Relaxed structures from a DFT study of SiCl2CH3 adsorbed on Co/Si-terminated CoSi2(110)

They can include metastable forms and reference structures, such as a clean host or a free molecule. Learned potentials proposed many of the starting structures, and made any amorphous part.

A slab (CCl2Co30H3Si61), relaxed in rev-vdW-DF2 with the first 54 atoms held:
97
Lattice="11.3475 0 0 -3.7825 10.6985 0 0 0 25" pbc="T T F"
Co 0 0 6
Si 6.935 0.446 6
Si 9.456 1.337 6
Co 5.043 1.783 6
Si 0.63 2.229 6
Si 3.152 3.12 6
Co -1.261 3.566 6
Si 5.674 4.012 6
Si 8.195 4.904 6
Co 3.783 5.349 6
Si -0.63 5.795 6
Si 1.891 6.687 6
Co -2.522 7.132 6
Si 4.413 7.578 6
Si 6.935 8.47 6
Co 2.522 8.915 6
Si -1.891 9.361 6
Si 0.63 10.253 6
Si 1.261 0.446 7.891
Co 8.195 0.892 7.891
Si 3.783 1.337 7.891
Si 6.304 2.229 7.891
Co 1.891 2.675 7.891
Si 8.826 3.12 7.891
Si 0 4.012 7.891
Co 6.935 4.458 7.891
Si 2.522 4.904 7.891
Si 5.043 5.795 7.891
Co 0.63 6.241 7.891
Si 7.565 6.687 7.891
Si -1.261 7.578 7.891
Co 5.674 8.024 7.891
Si 1.261 8.47 7.891
Si 3.782 9.361 7.891
Co -0.63 9.807 7.891
Si 6.304 10.253 7.891
Co 0 0 9.783
Si 6.935 0.446 9.783
Si 9.456 1.337 9.783
Co 5.043 1.783 9.783
Si 0.63 2.229 9.783
Si 3.152 3.12 9.783
Co -1.261 3.566 9.783
Si 5.674 4.012 9.783
Si 8.195 4.904 9.783
Co 3.783 5.349 9.783
Si -0.63 5.795 9.783
Si 1.891 6.687 9.783
Co -2.522 7.132 9.783
Si 4.413 7.578 9.783
Si 6.935 8.47 9.783
Co 2.522 8.915 9.783
Si -1.891 9.361 9.783
Si 0.63 10.253 9.783
Co 8.196 0.895 11.588
Co 6.932 4.452 11.612
Co 5.662 8.024 11.611
Si 1.238 0.441 11.697
Si 3.79 1.352 11.677
Si 6.295 2.234 11.697
Co 1.895 2.675 11.711
Si 8.828 3.118 11.703
Si -0.014 4.018 11.697
Si 2.535 4.913 11.688
Si 5.042 5.794 11.688
Co 0.637 6.249 11.676
Si 7.555 6.681 11.693
Si -1.28 7.56 11.697
Si 1.302 8.461 11.712
Si 3.758 9.35 11.732
Co -0.639 9.798 11.688
Si 6.292 10.25 11.693
Si 0.682 10.287 13.4
Si 7.04 0.518 13.507
Si 0.531 2.198 13.488
Si 3.274 3.131 13.503
Co 3.805 5.352 13.548
Si -0.675 5.778 13.518
Si 1.944 6.699 13.528
Si -1.998 9.322 13.492
Si 9.377 1.312 13.598
Co 10.055 3.566 13.57
Si 5.733 4.008 13.573
Si 8.108 4.87 13.574
Co 8.796 7.108 13.566
Si 4.473 7.594 13.569
Si 6.854 8.428 13.581
Co 7.522 10.684 13.559
Co 5.08 1.725 13.656
Co 2.518 8.969 13.672
Si 5.179 1.068 15.814
Cl 2.284 9.664 16.006
H 7.267 2.05 16.697
Cl 3.336 0.749 16.778
C 6.233 1.979 17.065
H 5.833 2.997 17.191
H 6.219 1.466 18.037

A slab (CCl2Co30H3Si61), relaxed in rev-vdW-DF2 with the first 54 atoms held:
97
Lattice="11.3475 0 0 -3.7825 10.6985 0 0 0 25" pbc="T T F"
Co 0 0 6
Si 6.935 0.446 6
Si 9.456 1.337 6
Co 5.043 1.783 6
Si 0.63 2.229 6
Si 3.152 3.12 6
Co -1.261 3.566 6
Si 5.674 4.012 6
Si 8.195 4.904 6
Co 3.783 5.349 6
Si -0.63 5.795 6
Si 1.891 6.687 6
Co -2.522 7.132 6
Si 4.413 7.578 6
Si 6.935 8.47 6
Co 2.522 8.915 6
Si -1.891 9.361 6
Si 0.63 10.253 6
Si 1.261 0.446 7.891
Co 8.195 0.892 7.891
Si 3.783 1.337 7.891
Si 6.304 2.229 7.891
Co 1.891 2.675 7.891
Si 8.826 3.12 7.891
Si 0 4.012 7.891
Co 6.935 4.458 7.891
Si 2.522 4.904 7.891
Si 5.043 5.795 7.891
Co 0.63 6.241 7.891
Si 7.565 6.687 7.891
Si -1.261 7.578 7.891
Co 5.674 8.024 7.891
Si 1.261 8.47 7.891
Si 3.782 9.361 7.891
Co -0.63 9.807 7.891
Si 6.304 10.253 7.891
Co 0 0 9.783
Si 6.935 0.446 9.783
Si 9.456 1.337 9.783
Co 5.043 1.783 9.783
Si 0.63 2.229 9.783
Si 3.152 3.12 9.783
Co -1.261 3.566 9.783
Si 5.674 4.012 9.783
Si 8.195 4.904 9.783
Co 3.783 5.349 9.783
Si -0.63 5.795 9.783
Si 1.891 6.687 9.783
Co -2.522 7.132 9.783
Si 4.413 7.578 9.783
Si 6.935 8.47 9.783
Co 2.522 8.915 9.783
Si -1.891 9.361 9.783
Si 0.63 10.253 9.783
Co 1.903 2.674 11.61
Co 0.632 6.247 11.612
Co -0.631 9.803 11.587
Si 1.273 0.448 11.693
Co 8.204 0.9 11.691
Si 3.806 1.347 11.731
Si 6.263 2.237 11.712
Si 8.845 3.138 11.697
Si 0.01 4.017 11.692
Co 6.928 4.45 11.678
Si 2.523 4.905 11.688
Si 5.029 5.786 11.688
Si 7.579 6.681 11.697
Si -1.263 7.58 11.703
Co 5.67 8.024 11.71
Si 1.27 8.463 11.696
Si 3.775 9.346 11.677
Si 6.328 10.257 11.697
Si 6.879 0.41 13.398
Si 9.567 1.377 13.49
Si 5.618 3.997 13.527
Si 8.243 4.921 13.516
Co 3.76 5.346 13.548
Si 4.293 7.567 13.504
Si 7.033 8.5 13.488
Si 0.524 10.178 13.508
Co 0.044 0.014 13.559
Si 0.712 2.269 13.581
Si 3.091 3.105 13.568
Co -1.23 3.59 13.565
Si -0.543 5.829 13.574
Si 1.831 6.69 13.573
Co -2.49 7.133 13.57
Si -1.81 9.386 13.599
Co 5.045 1.729 13.671
Co 2.486 8.973 13.656
Si 2.396 9.637 15.812
Cl 5.267 1.031 16.005
H 0.331 8.615 16.703
Cl 4.239 9.987 16.766
C 1.364 8.71 17.069
H 1.785 7.702 17.198
H 1.368 9.227 18.04

A slab (CCl2Co30H3Si61), relaxed in rev-vdW-DF2 with the first 54 atoms held:
97
Lattice="11.3475 0 0 -3.7825 10.6985 0 0 0 25" pbc="T T F"
Co 0 0 6
Si 6.935 0.446 6
Si 9.456 1.337 6
Co 5.043 1.783 6
Si 0.63 2.229 6
Si 3.152 3.12 6
Co -1.261 3.566 6
Si 5.674 4.012 6
Si 8.195 4.904 6
Co 3.783 5.349 6
Si -0.63 5.795 6
Si 1.891 6.687 6
Co -2.522 7.132 6
Si 4.413 7.578 6
Si 6.935 8.47 6
Co 2.522 8.915 6
Si -1.891 9.361 6
Si 0.63 10.253 6
Si 1.261 0.446 7.891
Co 8.195 0.892 7.891
Si 3.783 1.337 7.891
Si 6.304 2.229 7.891
Co 1.891 2.675 7.891
Si 8.826 3.12 7.891
Si 0 4.012 7.891
Co 6.935 4.458 7.891
Si 2.522 4.904 7.891
Si 5.043 5.795 7.891
Co 0.63 6.241 7.891
Si 7.565 6.687 7.891
Si -1.261 7.578 7.891
Co 5.674 8.024 7.891
Si 1.261 8.47 7.891
Si 3.782 9.361 7.891
Co -0.63 9.807 7.891
Si 6.304 10.253 7.891
Co 0 0 9.783
Si 6.935 0.446 9.783
Si 9.456 1.337 9.783
Co 5.043 1.783 9.783
Si 0.63 2.229 9.783
Si 3.152 3.12 9.783
Co -1.261 3.566 9.783
Si 5.674 4.012 9.783
Si 8.195 4.904 9.783
Co 3.783 5.349 9.783
Si -0.63 5.795 9.783
Si 1.891 6.687 9.783
Co -2.522 7.132 9.783
Si 4.413 7.578 9.783
Si 6.935 8.47 9.783
Co 2.522 8.915 9.783
Si -1.891 9.361 9.783
Si 0.63 10.253 9.783
Co 1.894 2.665 11.607
Co 0.615 6.245 11.603
Co 5.689 8.028 11.646
Co -0.631 9.811 11.604
Si 1.264 0.443 11.707
Co 8.202 0.89 11.75
Si 3.786 1.334 11.699
Si 6.309 2.233 11.661
Si 8.852 3.127 11.703
Si 0.017 4.014 11.683
Si 2.508 4.899 11.677
Si 5.025 5.819 11.674
Si 7.585 6.707 11.704
Si -1.265 7.591 11.696
Si 1.253 8.471 11.678
Si 3.785 9.333 11.672
Si 6.334 10.246 11.706
Co 6.939 4.464 11.753
Si 6.8 0.381 13.45
Si 9.611 1.383 13.471
Si 5.525 3.98 13.453
Si 8.347 4.96 13.475
Co 3.738 5.357 13.529
Si 1.821 6.665 13.542
Si 4.391 7.573 13.522
Si 6.938 8.471 13.532
Co 2.499 8.887 13.53
Co 5.057 1.788 13.59
Si 0.733 2.243 13.588
Si 3.092 3.1 13.576
Co -1.187 3.588 13.559
Si -0.556 5.846 13.578
Co -2.496 7.179 13.578
Si -1.778 9.401 13.58
Si 0.571 10.226 13.581
Co -3.731 10.683 13.584
Si 5.731 2.026 15.709
Cl 7.526 0.926 16.216
Cl 6.386 4.022 16.23
H 4.269 0.527 17.007
H 3.655 2.203 17.023
C 4.561 1.583 17.101
H 5.034 1.747 18.079

A slab (CCl2Co30H3Si61), relaxed in rev-vdW-DF2 with the first 54 atoms held:
97
Lattice="11.3475 0 0 -3.7825 10.6985 0 0 0 25" pbc="T T F"
Co 0 0 6
Si 6.935 0.446 6
Si 9.456 1.337 6
Co 5.043 1.783 6
Si 0.63 2.229 6
Si 3.152 3.12 6
Co -1.261 3.566 6
Si 5.674 4.012 6
Si 8.195 4.904 6
Co 3.783 5.349 6
Si -0.63 5.795 6
Si 1.891 6.687 6
Co -2.522 7.132 6
Si 4.413 7.578 6
Si 6.935 8.47 6
Co 2.522 8.915 6
Si -1.891 9.361 6
Si 0.63 10.253 6
Si 1.261 0.446 7.891
Co 8.195 0.892 7.891
Si 3.783 1.337 7.891
Si 6.304 2.229 7.891
Co 1.891 2.675 7.891
Si 8.826 3.12 7.891
Si 0 4.012 7.891
Co 6.935 4.458 7.891
Si 2.522 4.904 7.891
Si 5.043 5.795 7.891
Co 0.63 6.241 7.891
Si 7.565 6.687 7.891
Si -1.261 7.578 7.891
Co 5.674 8.024 7.891
Si 1.261 8.47 7.891
Si 3.782 9.361 7.891
Co -0.63 9.807 7.891
Si 6.304 10.253 7.891
Co 0 0 9.783
Si 6.935 0.446 9.783
Si 9.456 1.337 9.783
Co 5.043 1.783 9.783
Si 0.63 2.229 9.783
Si 3.152 3.12 9.783
Co -1.261 3.566 9.783
Si 5.674 4.012 9.783
Si 8.195 4.904 9.783
Co 3.783 5.349 9.783
Si -0.63 5.795 9.783
Si 1.891 6.687 9.783
Co -2.522 7.132 9.783
Si 4.413 7.578 9.783
Si 6.935 8.47 9.783
Co 2.522 8.915 9.783
Si -1.891 9.361 9.783
Si 0.63 10.253 9.783
Co 8.211 0.896 11.647
Co 1.89 2.678 11.604
Co 0.633 6.231 11.607
Co -0.646 9.811 11.603
Si 1.256 0.458 11.696
Si 3.774 1.338 11.678
Si 6.307 2.201 11.672
Si 8.855 3.114 11.706
Si 0.003 4.009 11.707
Co 6.941 4.456 11.749
Si 2.525 4.9 11.698
Si 5.048 5.798 11.661
Si 7.591 6.693 11.703
Si -1.244 7.58 11.683
Si 1.248 8.465 11.677
Si 3.764 9.385 11.674
Si 6.324 10.273 11.704
Co 5.678 8.03 11.753
Si 5.539 3.947 13.45
Si 6.912 0.44 13.521
Si 9.461 1.339 13.531
Co 5.021 1.755 13.53
Si 8.349 4.949 13.472
Si 4.264 7.546 13.454
Si 7.086 8.526 13.475
Co 2.477 8.922 13.529
Si 0.56 10.231 13.542
Co 0.026 0.046 13.578
Si 0.742 2.269 13.58
Si 3.092 3.094 13.581
Co -1.21 3.551 13.584
Co 3.796 5.353 13.589
Si -0.528 5.809 13.588
Si 1.832 6.666 13.576
Co -2.448 7.154 13.559
Si -1.817 9.412 13.578
Si 4.46 5.591 15.71
Cl 6.252 4.495 16.23
Cl 5.113 7.591 16.227
H 2.996 4.095 17.008
H 2.373 5.769 17.01
C 3.281 5.154 17.097
H 3.748 5.327 18.078

A slab (CCl2Co30H3Si61), relaxed in rev-vdW-DF2 with the first 54 atoms held:
97
Lattice="11.3475 0 0 -3.7825 10.6985 0 0 0 25" pbc="T T F"
Co 0 0 6
Si 6.935 0.446 6
Si 9.456 1.337 6
Co 5.043 1.783 6
Si 0.63 2.229 6
Si 3.152 3.12 6
Co -1.261 3.566 6
Si 5.674 4.012 6
Si 8.195 4.904 6
Co 3.783 5.349 6
Si -0.63 5.795 6
Si 1.891 6.687 6
Co -2.522 7.132 6
Si 4.413 7.578 6
Si 6.935 8.47 6
Co 2.522 8.915 6
Si -1.891 9.361 6
Si 0.63 10.253 6
Si 1.261 0.446 7.891
Co 8.195 0.892 7.891
Si 3.783 1.337 7.891
Si 6.304 2.229 7.891
Co 1.891 2.675 7.891
Si 8.826 3.12 7.891
Si 0 4.012 7.891
Co 6.935 4.458 7.891
Si 2.522 4.904 7.891
Si 5.043 5.795 7.891
Co 0.63 6.241 7.891
Si 7.565 6.687 7.891
Si -1.261 7.578 7.891
Co 5.674 8.024 7.891
Si 1.261 8.47 7.891
Si 3.782 9.361 7.891
Co -0.63 9.807 7.891
Si 6.304 10.253 7.891
Co 0 0 9.783
Si 6.935 0.446 9.783
Si 9.456 1.337 9.783
Co 5.043 1.783 9.783
Si 0.63 2.229 9.783
Si 3.152 3.12 9.783
Co -1.261 3.566 9.783
Si 5.674 4.012 9.783
Si 8.195 4.904 9.783
Co 3.783 5.349 9.783
Si -0.63 5.795 9.783
Si 1.891 6.687 9.783
Co -2.522 7.132 9.783
Si 4.413 7.578 9.783
Si 6.935 8.47 9.783
Co 2.522 8.915 9.783
Si -1.891 9.361 9.783
Si 0.63 10.253 9.783
Co 8.211 0.896 11.647
Co 1.89 2.679 11.605
Co 0.632 6.232 11.606
Co -0.646 9.811 11.603
Si 1.256 0.458 11.696
Si 3.774 1.339 11.679
Si 6.306 2.201 11.673
Si 8.855 3.114 11.706
Si 0.003 4.009 11.707
Co 6.941 4.457 11.748
Si 2.524 4.9 11.698
Si 5.048 5.799 11.661
Si 7.591 6.693 11.703
Si -1.245 7.58 11.684
Si 1.247 8.465 11.676
Si 3.764 9.386 11.674
Si 6.324 10.274 11.704
Co 5.678 8.03 11.754
Si 6.912 0.441 13.522
Si 9.46 1.339 13.532
Co 5.021 1.756 13.531
Si 5.539 3.949 13.45
Si 8.347 4.948 13.473
Si 4.264 7.547 13.454
Si 7.087 8.527 13.474
Co 2.477 8.923 13.528
Si 0.56 10.232 13.542
Co 0.026 0.047 13.577
Si 0.742 2.269 13.58
Si 3.092 3.095 13.582
Co -1.211 3.551 13.584
Co 3.795 5.354 13.588
Si -0.529 5.809 13.588
Si 1.831 6.667 13.575
Co -2.448 7.154 13.56
Si -1.817 9.412 13.578
Si 4.451 5.6 15.711
Cl 5.133 7.598 16.209
Cl 6.218 4.483 16.254
H 2.937 4.159 17.016
H 2.36 5.849 16.991
C 3.251 5.211 17.094
H 3.714 5.383 18.076
